According to r2SCAN, Cd2CuGaTe4 [#121] (temperature: 300, doping: 20) has a complexity factor (n-type, 10²⁰ carriers/cm³, 300 K) of 2.1, a thermoelectric power factor (PF) anisotropy ratio, best/worst axis, with electron doping optimized for the best axis (T = 300 K) of 1.2, a complexity factor Nv*K* at a hole doping level of 10²⁰ cm⁻³ and T = 300 K of 1.7 and a p-type power factor anisotropy at 300 K (best-axis peak over worst-axis value at the same doping) of 1.0.
At the r2SCAN level, FeSbSe [#14] (temperature: 300, doping: 20) shows a complexity factor (n-type, 10²⁰ carriers/cm³, 300 K) of 2.9, a thermoelectric power factor (PF) anisotropy ratio, best/worst axis, with electron doping optimized for the best axis (T = 300 K) of 1.8, a complexity factor Nv*K* at a hole doping level of 10²⁰ cm⁻³ and T = 300 K of 2.9 and a p-type power factor anisotropy at 300 K (best-axis peak over worst-axis value at the same doping) of 3.3.
At the r2SCAN level, HgNO2 [P21/c] (temperature: 300, doping: 20) shows a complexity factor (n-type, 10²⁰ carriers/cm³, 300 K) of 1.3, a thermoelectric power factor (PF) anisotropy ratio, best/worst axis, with electron doping optimized for the best axis (T = 300 K) of 11.3, a complexity factor Nv*K* at a hole doping level of 10²⁰ cm⁻³ and T = 300 K of 1.6 and a p-type power factor anisotropy at 300 K (best-axis peak over worst-axis value at the same doping) of 11.9.